## clean (100) surface of TiN, reaction Ru(EtCp)2 → C14H17Ru* + H* (by C-H scission, on the surface's metal atoms; Ru(EtCp)2 = bis(ethylcyclopentadienyl)ruthenium) at a full inhibitor layer of (dimethylamino)dimethyl(octyl)silane (bound by SiMe2(nOct)(NMe2) → SiC12H28N* + ½ H2; 1.1 per nm²), cell footprint 1.78 nm², gas pressure set to 10 Pa
transition-state theory on rev-vdW-DF2//r²SCAN+rVV10 results
remark: not checked against measurements; assumes that the H is carried off; its electronic state is in doubt; with estimated vibrations
log10 of net reaction events per site per second at 150 °C, disregarding competing reactions: -15.2
log10 of net reaction events per site per second at 250 °C, disregarding competing reactions: -12.5
log10 of net reaction events per site per second at 350 °C, disregarding competing reactions: -10.6

## amorphous RuO2 film on Ru(0001) bearing 3.8 OH/nm² (model of the native oxide on Ru), reaction O-H* + HfCpCl3 → O-HfCl3* + CpH (HfCpCl3 = trichloro(cyclopentadienyl)hafnium), 1.57 nm² surface unit cell
optB88-vdW//r²SCAN+rVV10 results
remark: not checked against measurements; its electronic state is in doubt; one patch of a glass that a learned potential made
E(adsorbed products) − E(separated reactants): -1.41 eV
energy of the separated products relative to the separated reactants: -0.52 eV
by-product desorption energy: 0.89 eV

## clean Cu(111) surface, reaction HfCl4 → HfCl3* + Cl* at a full inhibitor layer of butylamine (bound by BuNH2 → C4H10N* + ½ H2; 6.1 per nm²), cell footprint 1.48 nm², gas pressure set to 10 Pa
transition-state theory on r²SCAN+rVV10 results
remark: not checked against measurements; a product has no bond to the surface, and might desorb; an inhibitor lifts off the surface, over an unknown barrier; from a constrained structure, not a true saddle; includes a rearrangement of the surface; the inhibitors move aside, over an unknown barrier; the top may be a constrained point on the way into the layer; with estimated vibrations
log kb (base 10, backward reaction, s⁻¹) at 250 °C: -3.1

## amorphous HfO2 with 6.7 OH per nm², reaction CHO2* + H2O → HCOOH + OH* at a full inhibitor layer of HCOOH (bound by HCOOH + OH* → CHO2* + H2O; 6.7 per nm²), 1.19 nm² cell, gas at 10 Pa
transition-state theory on HSE06-D3(BJ)//r²SCAN+rVV10 results
remark: r2SCAN+rVV10 missed its lab check on layers' densities and losses; one patch of a glass that a learned potential made; with estimated vibrations
Ea for desorption of the gaseous product (Arrhenius, 250 °C): 0.58 eV
log10 of the first-order rate constant for desorption of the gaseous product in s⁻¹ at 250 °C: 13.0

## β-Si3N4(0001) with 6.0 Si-H and 6.0 NH per nm², MoCl5 adsorbed, 1.50 nm² cell, gas at 10 Pa
transition-state theory on ωB97M-V//r²SCAN+rVV10 results
remark: not checked against measurements; includes a rearrangement of the surface; the adsorbed molecule has a nearly broken bond
log10 θeq of the intact molecule at 250 °C, neglecting reactions: 0.0

## clean Mo(110) surface, reaction MoF6 → MoF6* (between the inhibitors) at a full inhibitor layer of trimethoxy(propyl)silane (bound by Si(nPr)(OMe)3 → SiC5H13O2* + CH2O* + ½ H2; 2.0 per nm²), cell footprint 1.54 nm², gas pressure set to 10 Pa
transition-state theory on rev-vdW-DF2//r²SCAN+rVV10 results
remark: not checked against measurements; from a constrained structure, not a true saddle; the top may be a constrained point on the way into the layer; with estimated vibrations
log10 of the reactive sticking coefficient at 400 °C: 0.0

## amorphous Si2N2O with surface coverages of 1.7 nm⁻² for NH2, 3.4 nm⁻² for OH and 3.4 nm⁻² for NH, reaction N-H* + Ru(PhEt)(Et-chd) → N-Ru(Et-chd)(PhEt·H)* (Ru(PhEt)(Et-chd) = (1-ethyl-1,4-cyclohexadiene)(ethylbenzene)ruthenium), 1.18 nm² surface unit cell
ωB97M-V//r²SCAN+rVV10 results
remark: r2SCAN+rVV10 missed its lab check on barriers; a lower path may exist; crowded by its periodic images; its edge-sharing tetrahedra may be unusually reactive; one patch of a glass that a learned potential made; the slab has a lower form
activation energy Ea referenced to the adsorbed state: 2.46 eV
ETS relative to the separated reactants: 1.34 eV

## clean W(110) surface, reaction HfCl4 → HfCl3* + Cl* at a full inhibitor layer of butanethiol (bound by BuSH → C4H9S* + ½ H2; 6.1 per nm²), less one molecule per cell,, 1.48 nm² surface unit cell
rev-vdW-DF2//r²SCAN+rVV10 results
remark: not checked against measurements; the inhibitors move aside, over an unknown barrier; the reference layer relaxed to a lower form
E(adsorbed products) − E(separated reactants): -0.63 eV